FeVO4 (space group Cmcm), temperature: 300
functional: Boltzmann equation in the hybrid HSE06
HSE06 average phonon linewidth-to-frequency ratio at 300 K: 2.3 %
HSE06 coherence fraction κC/(κP + κC) at 300 K: 4.79 %

TlSc3N2 (space group P63/mmc), temperature: 300
functional: Boltzmann equation in the hybrid HSE06
HSE06 average phonon linewidth-to-frequency ratio at 300 K: 0.7 %
κC/(κP + κC) at 300 K (phonon BTE, HSE06): 0.53 %

LiYNiF6 (space group P4_2nm, tetragonal)
functional: Boltzmann equation in the hybrid HSE06
HSE06 average phonon linewidth-to-frequency ratio at 300 K: 12.3 %

Sc3MoN4 (space group P2/c, monoclinic)
functional: Boltzmann equation in the hybrid HSE06
HSE06 average phonon linewidth-to-frequency ratio at 300 K: 1.3 %